1. O at the asymmetric 61.9° grain boundary (1 -5 5)/(-7 -1 1) (Σ17) in bcc Mo, lowest arrangement found, 1.41 solute atoms per nm²: r²SCAN (remark: the solute changed the boundary's structure) minimum O-Mo distance 2.04 angstrom, average Bader partial charge on solute oxygen atoms -1.22 e, average Voronoi volume per O solute atom 12.8 Å³